First-principles data

[GGA-PBEsol] A15 Mo3Ge, r2SCAN structure: Fermi velocity averaged over the Fermi surface = 6.12 ×10⁵ m/s
[r²SCAN + SOC] TlCu2Se2 (I4/mmm), r2SCAN structure: Fermi velocity averaged over the Fermi surface = 4.22 ×10⁵ m/s